Relaxed structures from a DFT study of O on C's site at the Si core of the Frank partial of vacancy type in SiC (P63mc)

They can include metastable forms and reference structures, such as a clean host or a free molecule. Learned potentials proposed many of the starting structures, and made any amorphous part.

The defect in the dipole's cell (C359OSi360, charge -2), relaxed in r2SCAN:
720
Lattice="15.9459 -19.0004 0.0069 16.0182 19.0004 0.1043 0 0 12.3107" pbc="T T T"
C 14.193 -6.49 0.044
C 19.475 -6.551 0.053
Si 15.979 -5.929 0.055
C 16.023 -4.06 0.082
C 10.705 -3.71 0.061
Si 17.789 -3.436 0.079
Si 12.545 -3.337 0.089
C 17.859 -1.565 0.103
Si 16.125 -0.934 0.125
C 28.015 -0.26 0.101
C 16.11 0.931 0.148
C 8.987 2.867 0.115
C 14.289 3.412 0.144
C 19.492 3.414 0.125
Si 10.732 3.751 0.144
Si 21.262 3.953 0.12
Si 16.033 4.056 0.129
C 10.689 5.61 0.108
Si 7.12 5.752 0.063
C 21.282 5.827 0.104
C 16.01 5.931 0.109
Si 12.459 6.382 0.109
Si 17.776 6.564 0.102
C 7.13 7.66 0.06
C 12.468 8.26 0.091
C 17.769 8.46 0.088
Si 10.661 8.694 0.082
Si 15.994 9.078 0.088
C 12.684 -1.511 0.165
Si 10.976 -0.869 0.22
C 21.264 0.909 0.184
Si 19.539 1.54 0.154
Si 14.382 1.551 0.178
C 11.036 0.92 0.278
Si 9.218 1.025 0.389
Si 6.354 0.229 1.227
C 7.997 -3.323 1.41
Si 4.457 -2.309 1.43
Si 24.121 -0.808 1.36
C 4.495 -0.359 1.359
C 16.791 -16.752 1.494
C 18.624 -14.199 1.527
C 13.241 -14.038 1.527
Si 15.035 -13.489 1.528
Si 20.41 -13.515 1.549
C 15.046 -11.57 1.548
C 9.732 -11.116 1.533
Si 13.285 -10.829 1.544
C 7.945 -8.398 1.511
Si 11.513 -8.154 1.544
C 6.165 -5.682 1.485
Si 7.969 -5.232 1.468
C 2.63 -2.904 1.462
Si 25.456 -2.804 1.538
Si 0.793 0.324 1.457
C 6.351 2.287 1.482
Si 2.668 2.878 1.483
C 20.405 -11.585 1.571
Si 18.61 -10.993 1.561
C 18.599 -9.095 1.574
C 13.266 -8.934 1.556
C 23.927 -8.737 1.593
Si 16.83 -8.456 1.572
Si 22.124 -8.287 1.584
C 16.841 -6.568 1.591
C 22.125 -6.418 1.588
C 11.517 -6.269 1.557
Si 18.609 -5.933 1.594
Si 13.337 -5.834 1.585
Si 23.874 -5.658 1.582
C 18.638 -4.065 1.613
C 13.392 -3.984 1.624
C 23.857 -3.829 1.564
Si 15.178 -3.417 1.627
Si 20.392 -3.4 1.604
Si 9.815 -3.013 1.604
C 29.111 -2.924 1.596
C 20.472 -1.546 1.625
Si 18.721 -0.935 1.645
C 30.904 -0.303 1.593
C 27.386 2.519 1.631
Si 29.2 3.029 1.619
Si 8.038 3.312 1.628
Si 23.89 3.729 1.632
C 8.031 5.223 1.614
C 23.94 5.603 1.622
C 18.641 5.927 1.643
Si 25.753 5.975 1.631
Si 9.779 6.106 1.639
Si 15.127 6.539 1.646
Si 20.423 6.488 1.638
C 9.799 7.99 1.623
Si 7.984 8.386 1.6
C 15.122 8.426 1.629
C 20.42 8.379 1.625
Si 23.996 8.704 1.624
Si 13.329 8.951 1.627
Si 18.659 9.068 1.624
C 13.317 10.852 1.609
C 18.643 10.971 1.611
Si 11.507 11.322 1.601
Si 22.204 11.403 1.609
Si 16.86 11.632 1.609
C 11.492 13.239 1.587
C 16.843 13.555 1.595
Si 13.215 14.102 1.594
Si 18.639 14.17 1.588
Si 14.971 16.758 1.585
C 15.268 -1.553 1.666
Si 13.544 -0.914 1.7
Si 27.254 0.572 1.712
C 13.557 0.928 1.729
C 18.666 0.926 1.677
Si 16.945 1.56 1.684
C 11.675 3.325 1.693
C 22.103 3.32 1.666
C 16.89 3.439 1.669
Si 13.409 3.993 1.68
Si 18.645 4.047 1.66
C 13.37 5.846 1.652
C 9.945 -1.18 1.79
Si 11.822 1.509 1.79
Si 22.2 1.453 1.781
C 8.76 -0.07 2.04
O 25.593 0.48 2.102
C 7.281 -0.564 2.611
Si 7.179 -2.515 2.904
Si 3.568 0.305 2.933
C 14.06 -16.687 3.049
Si 15.882 -16.096 3.041
Si 8.846 -7.86 3.049
C 8.831 -5.956 3.025
Si 5.313 -4.954 3.016
C 5.346 -3.007 2.978
C 1.727 -0.325 2.982
C 3.592 2.238 3.012
Si 5.407 2.91 3.031
C 15.923 -14.17 3.063
Si 17.718 -13.554 3.07
Si 12.388 -13.299 3.07
C 17.722 -11.635 3.094
C 12.39 -11.384 3.082
Si 15.945 -10.969 3.09
Si 21.268 -10.876 3.116
Si 10.637 -10.581 3.073
C 15.936 -9.073 3.105
C 21.255 -8.988 3.118
C 10.601 -8.684 3.077
Si 14.178 -8.368 3.1
Si 19.477 -8.426 3.116
Si 24.798 -8.014 3.129
C 14.193 -6.489 3.121
C 19.485 -6.539 3.13
C 24.798 -6.142 3.119
Si 15.98 -5.929 3.133
Si 21.243 -5.843 3.128
Si 10.659 -5.576 3.095
Si 26.505 -5.205 3.116
C 21.263 -3.98 3.135
C 10.705 -3.71 3.139
C 26.463 -3.255 3.096
Si 23.005 -3.248 3.094
Si 28.161 -2.307 3.136
C 23.176 -1.346 3.058
C 5.387 4.874 3.08
Si 7.12 5.753 3.14
C 7.13 7.661 3.136
C 10.661 10.579 3.138
C 21.306 10.836 3.15
Si 14.174 11.562 3.146
Si 19.541 11.579 3.147
C 14.149 13.501 3.133
C 19.529 13.502 3.13
Si 15.929 14.19 3.132
C 15.908 16.118 3.121
Si 17.729 16.75 3.105
C 16.025 -4.06 3.16
Si 17.792 -3.435 3.157
Si 12.545 -3.337 3.167
C 17.86 -1.566 3.184
C 12.684 -1.511 3.242
Si 16.126 -0.933 3.204
Si 21.349 -0.898 3.164
C 28.128 -0.257 3.177
Si 29.989 0.358 3.152
C 16.107 0.931 3.227
C 21.216 0.917 3.249
Si 19.514 1.545 3.219
C 8.987 2.867 3.192
C 24.731 3.093 3.176
Si 26.555 3.323 3.179
C 14.288 3.413 3.222
C 19.486 3.418 3.199
Si 10.732 3.751 3.221
Si 21.258 3.96 3.198
Si 16.032 4.056 3.207
C 26.615 5.247 3.172
C 10.689 5.611 3.186
C 21.28 5.833 3.176
C 16.009 5.932 3.187
Si 23.083 6.299 3.164
Si 12.458 6.383 3.187
Si 17.775 6.565 3.181
C 23.081 8.186 3.161
C 12.467 8.262 3.169
C 17.769 8.461 3.166
Si 10.659 8.697 3.159
Si 21.326 8.939 3.161
Si 15.993 9.079 3.165
C 15.974 10.983 3.15
Si 10.976 -0.869 3.298
Si 24.428 1.278 3.269
Si 14.38 1.552 3.257
C 11.037 0.92 3.356
Si 9.218 1.025 3.467
Si 6.354 0.229 4.305
C 4.495 -0.358 4.437
Si 7.969 -5.231 4.546
C 7.996 -3.322 4.488
C 2.63 -2.904 4.54
Si 4.457 -2.309 4.508
Si 0.8 0.324 4.538
C 16.795 -16.751 4.572
C 18.625 -14.198 4.605
C 13.245 -14.034 4.605
Si 15.038 -13.487 4.607
Si 20.41 -13.514 4.626
C 15.048 -11.568 4.626
C 20.406 -11.584 4.647
C 9.736 -11.103 4.611
Si 18.611 -10.992 4.637
Si 13.29 -10.823 4.623
C 18.6 -9.093 4.65
C 13.267 -8.93 4.634
Si 16.831 -8.454 4.649
C 7.945 -8.396 4.588
Si 11.513 -8.152 4.621
C 11.517 -6.268 4.634
C 6.164 -5.681 4.562
C 23.837 -3.86 4.645
Si 24.205 -1.039 4.648
C 6.351 2.287 4.56
Si 2.67 2.879 4.561
C 23.926 -8.735 4.667
Si 22.12 -8.292 4.66
C 16.843 -6.567 4.668
C 22.118 -6.427 4.666
Si 18.611 -5.931 4.671
Si 13.337 -5.833 4.662
Si 23.862 -5.678 4.656
C 18.645 -4.063 4.689
C 13.393 -3.984 4.701
Si 15.179 -3.417 4.704
Si 20.4 -3.396 4.681
Si 9.815 -3.013 4.681
Si 25.479 -2.918 4.658
C 29.114 -2.927 4.672
C 15.268 -1.553 4.743
C 20.483 -1.545 4.702
Si 18.728 -0.933 4.721
C 30.923 -0.304 4.674
C 25.297 0.474 4.736
Si 27.197 0.534 4.717
C 27.389 2.525 4.705
Si 29.198 3.026 4.698
Si 8.038 3.312 4.706
C 16.89 3.439 4.747
C 22.101 3.35 4.733
Si 23.889 3.78 4.717
Si 18.646 4.047 4.738
C 8.031 5.223 4.691
C 23.94 5.639 4.706
C 13.37 5.846 4.729
C 18.642 5.928 4.721
Si 25.759 5.993 4.712
Si 9.778 6.106 4.717
Si 15.127 6.539 4.724
Si 20.425 6.489 4.716
C 9.799 7.99 4.7
Si 7.984 8.387 4.676
C 15.121 8.427 4.707
C 20.421 8.38 4.702
Si 23.996 8.708 4.701
Si 13.328 8.953 4.704
Si 18.66 9.069 4.702
C 13.315 10.854 4.686
C 18.643 10.971 4.688
Si 11.506 11.326 4.671
Si 22.203 11.405 4.687
Si 16.86 11.632 4.686
C 11.488 13.248 4.651
C 16.843 13.555 4.673
Si 13.216 14.103 4.668
Si 18.639 14.17 4.666
Si 14.976 16.758 4.663
Si 13.545 -0.914 4.778
C 13.558 0.928 4.809
C 18.665 0.927 4.754
Si 22.199 1.474 4.77
Si 16.945 1.56 4.763
C 11.675 3.325 4.771
Si 13.408 3.994 4.757
C 9.945 -1.18 4.867
Si 11.822 1.509 4.869
C 8.76 -0.07 5.118
C 7.281 -0.564 5.688
Si 7.179 -2.515 5.982
Si 3.569 0.304 6.013
C 14.059 -16.691 6.125
Si 15.881 -16.098 6.119
C 15.923 -14.171 6.141
Si 17.718 -13.554 6.148
Si 12.389 -13.297 6.147
Si 8.846 -7.859 6.127
C 8.831 -5.956 6.103
Si 5.312 -4.954 6.094
C 5.346 -3.007 6.056
C 1.729 -0.325 6.062
C 3.592 2.238 6.09
Si 5.406 2.91 6.109
C 17.722 -11.635 6.171
C 12.392 -11.381 6.159
Si 15.946 -10.968 6.168
Si 21.267 -10.878 6.193
Si 10.64 -10.576 6.152
C 15.937 -9.073 6.183
C 21.254 -8.992 6.195
C 10.601 -8.681 6.156
Si 14.178 -8.366 6.179
Si 19.474 -8.43 6.194
Si 24.798 -8.023 6.205
C 14.194 -6.488 6.199
C 19.48 -6.545 6.208
C 24.798 -6.154 6.193
Si 15.981 -5.928 6.21
Si 21.236 -5.856 6.208
Si 10.659 -5.576 6.173
Si 26.516 -5.234 6.203
C 16.026 -4.059 6.237
C 21.249 -3.998 6.217
C 10.705 -3.71 6.216
Si 17.793 -3.435 6.233
Si 12.545 -3.337 6.244
Si 22.988 -3.298 6.193
C 26.488 -3.31 6.197
Si 28.163 -2.317 6.213
C 23.14 -1.418 6.183
Si 21.345 -0.896 6.242
C 28.107 -0.27 6.227
Si 29.976 0.354 6.216
Si 24.444 1.263 6.244
C 24.725 3.107 6.241
Si 26.548 3.32 6.242
C 5.387 4.874 6.158
C 26.617 5.253 6.249
Si 7.12 5.753 6.218
Si 23.081 6.313 6.245
C 7.13 7.66 6.213
C 23.079 8.195 6.241
C 12.468 8.261 6.246
C 17.769 8.461 6.243
Si 10.661 8.696 6.235
Si 21.325 8.943 6.24
Si 15.994 9.079 6.243
C 10.663 10.578 6.214
C 21.305 10.839 6.228
C 15.974 10.983 6.228
Si 14.174 11.561 6.223
Si 19.54 11.58 6.225
C 14.147 13.499 6.21
C 19.529 13.503 6.208
Si 15.928 14.189 6.21
C 15.908 16.117 6.201
Si 17.73 16.75 6.184
C 17.863 -1.565 6.258
C 12.683 -1.511 6.32
Si 16.128 -0.934 6.281
C 16.11 0.931 6.308
C 21.246 0.918 6.303
Si 19.535 1.54 6.288
Si 14.382 1.551 6.336
C 8.987 2.867 6.27
C 14.288 3.412 6.299
C 19.491 3.417 6.275
Si 10.732 3.751 6.299
Si 21.263 3.958 6.271
Si 16.032 4.056 6.284
C 10.689 5.61 6.263
C 21.281 5.835 6.258
C 16.01 5.932 6.264
Si 12.459 6.382 6.264
Si 17.776 6.565 6.258
Si 10.975 -0.869 6.376
C 11.037 0.92 6.434
Si 9.218 1.025 6.545
Si 6.354 0.229 7.383
C 4.494 -0.359 7.516
C 6.164 -5.681 7.64
Si 7.969 -5.231 7.624
C 7.996 -3.323 7.565
C 2.63 -2.904 7.619
Si 4.457 -2.309 7.586
Si 0.793 0.323 7.615
C 6.35 2.287 7.638
Si 2.667 2.878 7.639
C 16.792 -16.753 7.651
C 18.623 -14.199 7.683
C 13.245 -14.035 7.681
Si 15.037 -13.488 7.684
Si 20.41 -13.515 7.704
C 15.048 -11.569 7.703
C 20.405 -11.586 7.725
C 9.736 -11.102 7.688
Si 18.61 -10.994 7.716
Si 13.29 -10.823 7.701
C 18.599 -9.096 7.728
C 13.267 -8.93 7.713
C 23.927 -8.742 7.744
Si 16.83 -8.456 7.727
C 7.945 -8.395 7.668
Si 22.119 -8.3 7.738
Si 11.513 -8.152 7.701
C 16.841 -6.568 7.746
C 22.117 -6.436 7.744
C 11.517 -6.268 7.713
Si 18.608 -5.934 7.75
Si 13.337 -5.834 7.741
Si 23.866 -5.701 7.737
C 23.841 -3.89 7.73
Si 25.481 -2.946 7.737
Si 24.215 -1.059 7.713
C 30.911 -0.306 7.749
C 25.34 0.447 7.705
C 11.494 13.227 7.737
Si 13.216 14.098 7.748
Si 18.639 14.17 7.744
Si 14.974 16.757 7.741
C 18.639 -4.065 7.767
C 13.392 -3.984 7.778
Si 15.178 -3.417 7.781
Si 20.392 -3.4 7.759
Si 9.815 -3.013 7.759
C 29.114 -2.931 7.751
C 15.266 -1.554 7.819
C 20.474 -1.548 7.777
Si 18.725 -0.935 7.797
Si 27.208 0.525 7.755
C 18.679 0.926 7.829
Si 22.261 1.461 7.833
Si 16.955 1.56 7.84
C 27.387 2.524 7.774
Si 29.194 3.025 7.772
Si 8.037 3.312 7.784
C 11.676 3.324 7.849
C 22.112 3.338 7.807
C 16.891 3.439 7.824
Si 23.893 3.786 7.78
Si 13.409 3.993 7.835
Si 18.647 4.045 7.812
C 8.031 5.223 7.769
C 23.942 5.643 7.783
C 13.371 5.845 7.807
C 18.643 5.926 7.799
Si 25.761 5.994 7.787
Si 9.779 6.105 7.794
Si 15.128 6.538 7.801
Si 20.424 6.491 7.792
C 9.8 7.989 7.777
Si 7.985 8.383 7.754
C 15.123 8.425 7.785
C 20.42 8.381 7.781
Si 23.996 8.708 7.781
Si 13.331 8.949 7.782
Si 18.66 9.069 7.78
C 13.319 10.848 7.764
C 18.643 10.971 7.766
Si 11.509 11.314 7.752
Si 22.203 11.405 7.765
Si 16.859 11.632 7.764
C 16.842 13.555 7.751
C 9.945 -1.18 7.945
Si 13.544 -0.914 7.855
C 13.559 0.928 7.887
Si 11.823 1.509 7.947
C 8.76 -0.07 8.195
C 7.281 -0.564 8.766
C 5.346 -3.007 9.134
Si 7.179 -2.515 9.06
C 1.722 -0.326 9.141
Si 3.565 0.304 9.091
C 14.051 -16.694 9.202
Si 15.875 -16.1 9.196
C 15.92 -14.173 9.22
Si 17.716 -13.556 9.226
Si 12.387 -13.302 9.223
C 17.721 -11.637 9.249
C 12.39 -11.385 9.236
Si 15.944 -10.97 9.247
Si 10.638 -10.58 9.231
C 10.601 -8.684 9.235
Si 8.847 -7.86 9.206
C 8.831 -5.957 9.181
Si 5.313 -4.954 9.172
C 23.133 -1.44 9.237
Si 24.483 1.242 9.173
C 3.591 2.237 9.168
Si 5.406 2.909 9.187
C 5.387 4.873 9.236
Si 21.267 -10.881 9.272
C 15.936 -9.075 9.262
C 21.253 -8.996 9.274
Si 14.177 -8.369 9.258
Si 19.473 -8.433 9.272
Si 24.801 -8.033 9.285
C 14.192 -6.49 9.278
C 19.477 -6.549 9.286
C 24.802 -6.17 9.275
Si 15.979 -5.93 9.288
Si 21.233 -5.863 9.285
Si 10.659 -5.576 9.252
Si 26.518 -5.248 9.282
C 16.022 -4.061 9.314
C 21.242 -4.005 9.293
C 10.705 -3.71 9.294
Si 17.788 -3.436 9.31
Si 12.545 -3.337 9.322
Si 22.983 -3.319 9.267
C 26.489 -3.325 9.274
Si 28.159 -2.321 9.289
C 17.853 -1.565 9.332
Si 21.341 -0.911 9.315
C 28.093 -0.274 9.302
Si 29.964 0.351 9.293
C 8.987 2.867 9.348
C 24.724 3.089 9.309
Si 26.547 3.313 9.314
Si 21.261 3.958 9.338
C 26.614 5.246 9.325
C 10.689 5.61 9.341
Si 7.12 5.752 9.296
C 21.281 5.833 9.332
C 16.01 5.931 9.343
Si 23.082 6.304 9.324
Si 12.46 6.38 9.342
Si 17.777 6.564 9.336
C 7.131 7.659 9.292
C 23.08 8.189 9.321
C 12.47 8.258 9.324
C 17.77 8.46 9.321
Si 10.663 8.691 9.314
Si 21.326 8.94 9.318
Si 15.994 9.078 9.321
C 10.666 10.57 9.294
C 21.305 10.837 9.306
C 15.975 10.982 9.306
Si 14.174 11.559 9.302
Si 19.54 11.579 9.303
C 14.146 13.499 9.29
C 19.529 13.502 9.286
Si 15.927 14.189 9.289
C 15.905 16.118 9.28
Si 17.727 16.749 9.262
C 12.684 -1.511 9.397
Si 16.123 -0.934 9.356
C 16.116 0.931 9.385
C 21.266 0.908 9.371
Si 19.543 1.537 9.364
Si 14.385 1.551 9.414
C 14.29 3.412 9.377
C 19.492 3.413 9.351
Si 10.732 3.751 9.377
Si 16.034 4.055 9.362
Si 10.976 -0.869 9.453
C 11.036 0.92 9.511
Si 9.218 1.025 9.623
Si 6.354 0.228 10.46
C 7.997 -3.323 10.643
C 4.494 -0.359 10.593
C 16.789 -16.753 10.728
C 7.946 -8.398 10.745
C 6.165 -5.682 10.718
Si 7.969 -5.232 10.702
C 2.63 -2.904 10.696
Si 4.457 -2.309 10.663
Si 0.787 0.323 10.695
C 25.289 0.406 10.701
C 6.35 2.286 10.715
Si 2.666 2.877 10.716
C 18.623 -14.2 10.761
C 13.237 -14.045 10.759
Si 15.032 -13.493 10.763
Si 20.409 -13.516 10.782
C 15.044 -11.572 10.782
C 20.405 -11.586 10.804
C 9.733 -11.115 10.767
Si 18.61 -10.995 10.793
Si 13.285 -10.83 10.78
C 18.598 -9.098 10.806
C 13.266 -8.935 10.792
C 23.927 -8.741 10.826
Si 16.829 -8.457 10.805
Si 22.118 -8.302 10.816
Si 11.513 -8.154 10.779
C 16.839 -6.57 10.824
C 22.114 -6.441 10.822
C 11.517 -6.27 10.791
Si 18.606 -5.936 10.827
Si 13.336 -5.834 10.819
Si 23.864 -5.713 10.813
C 18.634 -4.068 10.844
C 23.836 -3.909 10.804
Si 20.385 -3.404 10.835
Si 9.815 -3.013 10.837
Si 25.48 -2.972 10.811
C 29.108 -2.925 10.833
C 20.451 -1.55 10.842
Si 24.187 -1.123 10.754
C 30.892 -0.305 10.832
Si 27.169 0.517 10.824
Si 29.184 3.016 10.848
C 8.031 5.222 10.847
Si 7.985 8.383 10.833
C 13.318 10.849 10.843
C 18.643 10.97 10.844
Si 11.509 11.315 10.834
Si 22.204 11.404 10.843
Si 16.86 11.631 10.842
C 11.492 13.23 10.822
C 16.842 13.554 10.829
Si 13.213 14.099 10.828
Si 18.639 14.17 10.821
Si 14.968 16.757 10.821
C 13.392 -3.984 10.856
Si 15.178 -3.418 10.859
C 15.267 -1.554 10.898
Si 13.544 -0.914 10.933
Si 18.713 -0.935 10.87
C 18.689 0.928 10.912
Si 22.158 1.481 10.938
Si 16.958 1.561 10.919
C 27.37 2.503 10.851
Si 8.037 3.311 10.862
C 11.676 3.325 10.926
C 22.089 3.343 10.883
C 16.894 3.439 10.902
Si 23.884 3.744 10.856
Si 13.409 3.993 10.913
Si 18.65 4.043 10.891
C 23.94 5.611 10.863
C 13.371 5.845 10.885
C 18.643 5.924 10.877
Si 25.755 5.976 10.864
Si 9.779 6.105 10.872
Si 15.128 6.538 10.879
Si 20.425 6.485 10.871
C 9.8 7.988 10.856
C 15.123 8.425 10.862
C 20.421 8.377 10.859
Si 23.996 8.705 10.859
Si 13.33 8.949 10.86
Si 18.66 9.067 10.858
C 9.945 -1.18 11.023
C 13.558 0.928 10.963
Si 11.823 1.509 11.023
C 8.76 -0.07 11.273
C 7.281 -0.564 11.844
Si 7.179 -2.515 12.137
Si 24.263 1.145 12.083
Si 5.313 -4.955 12.249
C 5.346 -3.007 12.211
C 1.724 -0.326 12.216
Si 3.567 0.304 12.167
C 3.591 2.237 12.245
C 14.048 -16.691 12.281
Si 15.877 -16.1 12.273
C 15.919 -14.174 12.297
Si 17.716 -13.556 12.303
Si 12.372 -13.32 12.301
C 17.721 -11.637 12.327
C 12.381 -11.398 12.314
Si 15.944 -10.971 12.324
Si 10.634 -10.584 12.307
C 15.936 -9.075 12.339
C 10.6 -8.687 12.312
Si 14.178 -8.369 12.335
Si 19.473 -8.433 12.35
Si 8.847 -7.861 12.283
C 8.831 -5.957 12.259
Si 10.659 -5.576 12.329
Si 22.966 -3.321 12.332
C 23.059 -1.484 12.259
Si 5.406 2.909 12.264
C 5.387 4.873 12.314
Si 17.728 16.749 12.339
Si 21.268 -10.878 12.351
C 21.254 -8.992 12.354
Si 24.799 -8.024 12.368
C 24.799 -6.156 12.36
Si 21.23 -5.864 12.361
Si 26.512 -5.233 12.367
C 21.232 -4.013 12.368
C 26.481 -3.311 12.355
Si 28.143 -2.322 12.372
Si 21.313 -0.921 12.378
Si 29.952 0.359 12.381
C 24.684 2.973 12.402
Si 26.522 3.262 12.395
C 26.593 5.206 12.403
Si 23.084 6.295 12.401
C 23.08 8.183 12.397
Si 21.326 8.938 12.395
C 10.663 10.575 12.374
C 21.306 10.835 12.383
C 15.975 10.982 12.383
Si 14.174 11.56 12.379
Si 19.541 11.578 12.38
C 14.147 13.5 12.368
C 19.53 13.501 12.363
Si 15.928 14.189 12.366
C 15.906 16.118 12.356
